{"formula": "AlNi₃Pt₄", "sg": "No. 139", "xc": "DFT (PBEsol)", "remark": "doubtful: the cell and its end members may not have kept one structure", "energy of mixing from NiPt and AlPt in the P4/mmm structure [meV/atom]": -76.04}